Q: What does DFT-PBEsol give for cubic Sr4SeO3 (#221)?
A: The hole effective mass (harmonic mean over directions) is 0.636 m0, the polycrystalline shear modulus in the Voigt-Reuss-Hill approximation is 45.82 GPa, the Hill-averaged Young's modulus is 112.3 GPa, the highest Γ-point phonon frequency of the simulation cell is 288.7 1/cm, the Poisson's ratio (Voigt–Reuss–Hill average) is 0.226 and the longitudinal sound velocity vl (polycrystalline) is 5.223 km s⁻¹.

Task: estimate the SCAN result for rhombohedral ordered Ge0.5Si0.5C (#160).
Answer: hole effective mass (harmonic mean over directions) 0.376 m0

Task: estimate the PBE+SOC result for rutile tin dioxide (#136) (P = 6 GPa).
Answer: hole effective mass (harmonic mean over directions) 1.392 m0

Task: estimate the DFT (LDA) result for ScAgO2 (P63/mmc).
Answer: hole effective mass (harmonic mean over directions) 1.393 m0

Q: What does DFT-PBEsol give for TiNiSi (F-43m)?
A: The hole effective mass (harmonic mean over directions) is 1.143 m0, the polycrystalline shear modulus in the Voigt-Reuss-Hill approximation is 100.1 GPa, the Hill-averaged Young's modulus is 251.1 GPa, the elastic modulus C11 is 288.3 GPa and the elastic modulus C12 is 111.5 GPa.

Task: estimate the r2SCAN+D3(BJ) result for rutile germanium dioxide (#136) (P = 1.5 GPa).
Answer: hole effective mass (harmonic mean over directions) 1.284 m0

Q: What does DFT-r2SCAN give for trigonal AlBN2 (#156) (-2.25% [1-100] uniaxial strain, lateral dimensions fixed)?
A: The hole effective mass (harmonic mean over directions) is 0.832 m0.

Q: What does DFT-r2SCAN give for B2AlN3 (I-4m2) (remark: doubtful)?
A: The hole effective mass (harmonic mean over directions) is 0.775 m0.

Q: What does PBE+D3 give for 2H-tin disulfide (under biaxial strain of -0.5% in the (0001) plane) (remark: doubtful)?
A: The hole effective mass (harmonic mean over directions) is 1.583 m0.

Task: estimate the DFT-PBEsol result for trigonal ordered ZnS0.5Te0.5 (#156) (P = 2 GPa) (remark: doubtful: the gap is so narrow that the bands may be inverted).
Answer: hole effective mass (harmonic mean over directions) 0.234 m0

Task: estimate the TPSS result for GaAlPSb (Pmm2).
Answer: hole effective mass (harmonic mean over directions) 0.163 m0, polycrystalline shear modulus in the Voigt-Reuss-Hill approximation 37.01 GPa, Hill-averaged Young's modulus 92.70 GPa, Poisson's ratio (Voigt–Reuss–Hill average) 0.252 and estimated Vickers hardness (empirical correlation) 5.589 GPa

Q: What does GLLB-SC give for hafnon (hafnium silicate) (P = 6 GPa) (remark: doubtful)?
A: The hole effective mass (harmonic mean over directions) is 2.492 m0.